DFT results

According to optB88-vdW on rev-vdW-DF2 geometries, an ordered monolayer of the amine C6H7N (R-NH2 → RNH2*, R = phenyl) on bare Cu(111) (5.21 molecules per nm², 2 per cell) (remark: not checked against measurements; noisy by about 0.05 eV) has a work function of the uncoated surface of 5.08 eV.
According to optB88-vdW on rev-vdW-DF2 geometries, an ordered monolayer of the carboxylic acid C9H18O2 (R-COOH → RCOO* + ½ H2, R = octyl) on Mo(110) (clean surface) (grafting density 3.58 molecules/nm², 1 per simulation cell) (remark: not checked against measurements; noisy by about 0.05 eV) has a work function of the uncoated surface of 4.85 eV.
At the r²SCAN+rVV10 on rev-vdW-DF2 geometries level, an ordered monolayer of the thiol C11H25NS (R-SH → RS* + ½ H2, R = 11-aminoundecyl) on Au(111) (clean surface) (grafting density 5.49 molecules/nm², 2 per simulation cell) (remark: not checked against measurements; without the herringbone reconstruction) shows a work function of the uncoated surface of 5.28 eV.
At the optB88-vdW on rev-vdW-DF2 geometries level, an ordered monolayer of the phosphonic acid C18H39O3P (R-PO(OH)2 → RPO3* + H2, R = octadecyl) on W(110) (clean surface) (grafting density 3.54 molecules/nm², 1 per simulation cell) (remark: not checked against measurements; noisy by about 0.05 eV) shows a work function of the uncoated surface of 5.06 eV.
According to optB88-vdW on rev-vdW-DF2 geometries, an ordered monolayer of the thiol C2H6S (R-SH → RS* + ½ H2, R = ethyl) on Co(0001) (clean surface) (grafting density 4.76 molecules/nm², 1 per simulation cell) (remark: not checked against measurements; noisy by about 0.05 eV) has a work function of the uncoated surface of 5.24 eV.
According to optB88-vdW on rev-vdW-DF2 geometries, an ordered monolayer of the thiol C12H26S (R-SH → RS* + ½ H2, R = dodecyl) on Ta(110) (clean surface) (grafting density 3.72 molecules/nm², 2 per simulation cell) (remark: not checked against measurements; noisy by about 0.05 eV) has a work function of the uncoated surface of 4.99 eV.
According to optB88-vdW on rev-vdW-DF2 geometries, an ordered monolayer of the thiol C11H22S (R-SH → RS* + ½ H2, R = undec-10-enyl) on Ru(0001) (clean surface) (grafting density 4.54 molecules/nm², 2 per simulation cell) (remark: not checked against measurements; noisy by about 0.05 eV) has a work function of the uncoated surface of 5.32 eV.
At the BEEF-vdW on rev-vdW-DF2 geometries level, an ordered monolayer of the thiol C6H5F9S (R-SH → RS* + ½ H2, R = 1H,1H,2H,2H-perfluorohexyl) on bare Ag(111) (3.47 molecules per nm², 1 per cell) (remark: not checked against measurements) shows a work function of the uncoated surface of 4.63 eV.